{"compound": "O'3-NiNaO₂", "method": "r2SCAN+U", "average self-force constant of Na [N/m]": 83, "average self-force constant of Ni [N/m]": 376, "average self-force constant of O [N/m]": 202}
{"compound": "InK₆Te₄Cl", "space_group": "P6₃mc", "method": "r2SCAN+rVV10", "average self-force constant of K [N/m]": 26, "average self-force constant of In [N/m]": 127, "average self-force constant of Te [N/m]": 63, "average self-force constant of Cl [N/m]": 35}
{"compound": "La2MnTiO6", "space_group": "P21/c", "method": "r2SCAN+U", "average self-force constant of La [N/m]": 178, "average self-force constant of Mn [N/m]": 151, "average self-force constant of Ti [N/m]": 322, "average self-force constant of O [N/m]": 153}
{"compound": "Li2ZrTeO6", "space_group": "R3", "method": "r2SCAN", "average self-force constant of Li [N/m]": 57, "average self-force constant of Zr [N/m]": 352, "average self-force constant of Te [N/m]": 747, "average self-force constant of O [N/m]": 226}
{"compound": "KGeON", "space_group": "Pca2₁", "method": "r2SCAN", "average self-force constant of K [N/m]": 51, "average self-force constant of Ge [N/m]": 496, "average self-force constant of O [N/m]": 198, "average self-force constant of N [N/m]": 346}
{"compound": "CsBrF", "space_group": "I4/mmm", "method": "r2SCAN+rVV10", "average self-force constant of Cs [N/m]": 38, "average self-force constant of Br [N/m]": 85, "average self-force constant of F [N/m]": 35}
{"compound": "Rh₄Cu₃LaO₁₂", "space_group": "Im3̄", "method": "r2SCAN", "average self-force constant of La [N/m]": 160, "average self-force constant of Cu [N/m]": 317, "average self-force constant of Rh [N/m]": 427, "average self-force constant of O [N/m]": 225}
{"compound": "NbAu₃Te₄", "space_group": "P4̄3m", "method": "r2SCAN+rVV10", "average self-force constant of Au [N/m]": 86, "average self-force constant of Nb [N/m]": 217, "average self-force constant of Te [N/m]": 136}
{"compound": "Sn₂Tl₂S₃", "space_group": "C2/c", "method": "r2SCAN+rVV10", "average self-force constant of Tl [N/m]": 33, "average self-force constant of Sn [N/m]": 92, "average self-force constant of S [N/m]": 82}
{"compound": "beta-VAgO₃", "space_group": "Cm", "method": "r2SCAN", "average self-force constant of Ag [N/m]": 61, "average self-force constant of V [N/m]": 563, "average self-force constant of O [N/m]": 221}
{"compound": "gamma′-AlNi₃", "space_group": "Pm3̄m", "method": "r2SCAN", "average self-force constant of Ni [N/m]": 162, "average self-force constant of Al [N/m]": 150}
{"compound": "AgC₂N₂H₄S", "space_group": "P1̄", "method": "r2SCAN+rVV10", "average self-force constant of Ag [N/m]": 80, "average self-force constant of C [N/m]": 786, "average self-force constant of N [N/m]": 687, "average self-force constant of H [N/m]": 248, "average self-force constant of S [N/m]": 215}